{"compound": "orthorhombic Ba2Sn", "space_group": "Pnma", "system": "(010) surface, 5.7 Å film", "method": "MACE-MPA-0 (machine-learned potential)", "surface formation energy [J/m2]": 0.33}
{"compound": "rhombohedral ordered Ta0.6Nb0.4C", "space_group": "R-3m", "system": "Ti substituting for Nb, 1 in 8", "method": "PBE", "a-axis length [angstrom]": 3.164, "c-axis lattice parameter [angstrom]": 38.73, "average of the 6 shortest interatomic distances from the doping site [angstrom]": 2.221, "ΔV/V (per-atom volumes) [%]": -0.439}
{"compound": "orthorhombic TiW2", "space_group": "Fmmm", "method": "PBEsol", "DOS within ~0.2 eV of E_F [states/eV per atom]": 0.978, "Fermi velocity averaged over the Fermi surface [10⁵ m/s]": 4.627}
{"compound": "cubic MnZn", "space_group": "Pm-3m", "system": "(110) surface, 6.2 Å film", "method": "LDA", "remark": "doubtful: it includes the strain energy of another functional's geometry", "surface formation energy [J/m2]": 2.16}